{"compound": "an O vacancy near the interface of SiO2 on the polar faces of GaN", "system": "5.9 Å into the amorphous SiO2 from interface 2, the N face, (000-1), of GaN against SiO2, at a site bonded to 2 Si", "method": "hybrid DFT (HSE06)", "remark": "one site in one model; a metastable level; includes a wider rearrangement of the stack; not converged with the cell's size; this method missed its lab check", "trap energy ET − Ev in GaN band-edge reference, vertical transition +1 → +2 [eV]": 0.83, "lattice relaxation energy following the vertical +1 → +2 transition [eV]": 1.82, "configuration coordinate displacement ΔQ for the +2/+1 transition [amu^½ Å]": 3.0}